Calculated properties

InGaZnO₄ (amorphous), reaction Zn-O + HBr → Zn-Br + H-O of one molecule with one Zn-O bond, at one 1.98 Å bond picked as typical, with the attacked Zn bonded to 4 O, and the leaving O to 3 Zn and 1 In at angles of 86°, 109° and 114° to the bond, in the product
functional: r2SCAN+rVV10
remark: a learned potential made the glass; other bonds change too; the molecule falls apart with no barrier; the attacked bond doesn't fully break
Bader charge of the attacked Zn: 1.27 e
Bader charge of the leaving O: -1.30 e
Bader charge of the molecule's Br: -0.58 e
Bader charge of the transferred H: 0.64 e

a-In-Zn-O (cation ratio In:Zn = 5:1), O atom (bonded to 4 In; 3.91 Å from the defect) at an O vacancy (charge +2; the missing O was bonded to 3 In and 1 Zn; nearest metals Zn at 2.1 Å, In at 2.4 Å, In at 2.5 Å, In at 2.6 Å and In at 3.1 Å)
functional: r2SCAN meta-GGA
remark: such values missed their lab check; a learned potential made the glass; the sign means little, as η is near 1
quadrupole coupling C_Q of ¹⁷O: 1.16 MHz
field-gradient asymmetry η: 0.96

V_O near the interface of HfO₂/SiO₂ on Si₀.₅Ge₀.₅(001) pseudomorphically strained to Si, 0.3 Å into the Si0.5Ge0.5 from interface 1, the upper (001) face of Si0.5Ge0.5 against SiO2, total charge +1, reaction: Si-H-Si → Si-Si + H on a nearby anion
functional: HISS
remark: one path at one site in one model; not checked against measurements
forward barrier: 2.40 eV

an O vacancy near the interface of amorphous La2O3 on amorphous HfO2, 1.3 Å into the amorphous HfO2 from interface 1, total charge +1, reaction: H in the O vacancy → the vacancy + H on a nearby anion
functional: r2SCAN + harmonic transition-state theory
remark: one path at one site in one model; the products have a lower arrangement; only H's modes are counted; no tunnelling; not checked against measurements
kinetic isotope effect on the reverse rate, hydrogen over deuterium (at 125 °C): 4.3
kinetic isotope effect on the reverse rate, hydrogen over deuterium (at 400 °C): 2.5

perovskite SrTiO₃ with 6 Sr replaced by Ca and 6 Ti by Hf in a supercell of 8 formula units, one quasi-random cell, stress-free, space group P1, pseudocubic axes a ≤ b ≤ c
functional: r2SCAN+rVV10
remark: this method missed its lab check; the perovskite cell's tilts and polarity may come from its cation order; the cell is polar, so this may be a frozen ferroelectric's response; omits the quantum motion that keeps real SrTiO3 non-polar
soft-mode frequency along a: 137 cm-1
soft-mode frequency along b: 192 cm-1
soft-mode frequency along c: 190 cm-1
soft-mode share of the ionic permittivity along a: 0.16
soft-mode share of the ionic permittivity along b: 0.16
soft-mode share of the ionic permittivity along c: 0.07

Ta(NMe2)5 adsorbed on bare TiN(111), ending in Ti, coverage 0.68 per nm², intact
functional: r2SCAN+rVV10
remark: this method missed its lab check; the slab's magnetism is unchecked; the slab's magnetism is probably much exaggerated; at best metastable, as a reacted form is lower in r2SCAN+rVV10
adsorption energy (negative if bound): -1.17 eV

amorphous mixed oxide of indium, gallium and zinc in the atomic proportions 2:1:2, Zn atom (bonded to 3 O; to 4 O without the defect; 2.48 Å from the defect) at an O vacancy holding one H (charge +1; as H on metal; the missing O was bonded to 1 In and 3 Zn; nearest metals Zn at 1.9 Å, Zn at 2.3 Å, Zn at 2.5 Å, In at 2.8 Å and Zn at 3.8 Å)
functional: LAK on r2SCAN geometries
remark: such values missed their lab check; a learned potential made the glass
quadrupole coupling C_Q of ⁶⁷Zn: 55.8 MHz

P(CH₃)₃ adlayer on the Al/Cu-terminated (101) surface of θ-CuAl₂, 1.41 nm² cell
functional: RPBE//rev-vdW-DF2
remark: not checked against measurements
mean adsorption energy per adsorbate (negative if bound) (0.7 per nm²): -0.37 eV
mean adsorption energy per adsorbate (negative if bound) (1.4 per nm²): -0.30 eV
mean adsorption energy per adsorbate (negative if bound) (2.1 per nm²): -0.15 eV
mean adsorption energy per adsorbate (negative if bound) (2.8 per nm²): 0.03 eV

IrAl (CsCl prototype), Σ3 (111)[11̄0] symmetric tilt grain boundary, Cl on Al site, substituted for the most compressed Al atom, one solute atom per 0.62 nm² of grain boundary
functional: r2SCAN meta-GGA
remark: not checked against measurements
segregation energy from a substitutional site in bulk IrAl (negative if bound): -1.55 eV

amorphous In-Ga oxide (In:Ga = 2:1), O atom (bonded to 4 In; 3.81 Å from the defect) at an O vacancy holding one H (charge +1; as H on metal; the missing O was bonded to 2 In and 1 Ga; nearest metals Ga at 1.9 Å, In at 2.3 Å, In at 2.6 Å, In at 3.2 Å and In at 3.4 Å)
functional: HSE06 on r2SCAN geometries
remark: such values missed their lab check; a learned potential made the glass
quadrupole coupling C_Q of ¹⁷O: -3.15 MHz

a-Ga-Zn-O (cation ratio Ga:Zn = 1:1), Zn atom (bonded to 4 O; 3.80 Å from the defect) at an O vacancy holding two H (charge 0; as two H on metals; the missing O was bonded to 1 Ga and 2 Zn; nearest metals Ga at 1.8 Å, Zn at 2.0 Å, Zn at 2.1 Å, Zn at 2.8 Å and Zn at 3.7 Å)
functional: LAK on r2SCAN geometries
remark: such values missed their lab check; a learned potential made the glass
quadrupole coupling C_Q of ⁶⁷Zn: -30.8 MHz

ZnSe (F-43m) with N replacing 1.56% of the Se atoms (3.4×10²⁰ cm⁻³), periodic array of neutral dopants, at the undoped r2SCAN lattice, no spin-orbit coupling
functional: TASK on r2SCAN geometries
remark: the same calculation in HSE06 missed its lab check
calculated change in the band gap on doping (between the host-like band edges): -0.102 eV

vanadium disilicide (VSi₂) in P6₂22, O diffusing interstitially, in the fastest direction, within the (001) plane, under 1 bar each of H2O and H2, as if the solution stayed dilute and no compound formed
functional: r2SCAN+rVV10 + harmonic transition-state theory on rescaled r2SCAN geometries and vibrations
remark: not checked against measurements; a lower path may have been missed
log10 of the permeability in atoms/(m s) (100 °C): -18.4
log10 of the permeability in atoms/(m s) (400 °C): -1.4
log10 of the permeability in atoms/(m s) (800 °C): 6.7

Pca2₁ Hf₀.₇₅Zr₀.₂₅O₂ with 12.5% Sc on cation sites, compensated by vacancies on 3.12% of O sites, stress-free, one quasi-random Hf21Zr7Sc4O62 cell, single domain, axis 1 the long one and 3 along the polarization as counted from fluorite
functional: DFT-LDA
remark: not checked against measurements; the polar phase is strongly distorted
piezoelectric constant e31: 0.56 C/m²
piezoelectric constant e32: -0.91 C/m²
piezoelectric constant e15: 0.40 C/m²
piezoelectric constant e24: 0.99 C/m²

HZO (HfZrO₄) in Pc, Sc_Hf-N_O, polar orthorhombic phase, Hf and Zr in alternate (001) planes, charge +3, spin 1/2, on the O site with 2 Hf and 1 Zr at a mean 2.11 Å, about C1 symmetry, nucleus: Zr with 7 O at 2.09 to 2.31 Å, 3.06 Å from the atom with the most spin
functional: HSE06 hybrid DFT
remark: the isotropic part is numerically unsure by about 3 MHz; the isotropic part lacks core polarization
isotropic ⁹¹Zr hyperfine coupling a: -19.0 MHz

near-interface C_O in an a-SiO₂/a-InGaZnO₄ stack, 1.2 Å into the amorphous SiO2 from interface 1
functional: TASK
remark: one site in one model; shallow levels aren't counted; includes a wider rearrangement of the stack; its depth differs with its charge
stable charge with the Fermi level at the VBM of amorphous InGaZnO4: 6 e
stable charge with the Fermi level at the CBM of amorphous InGaZnO4: -1 e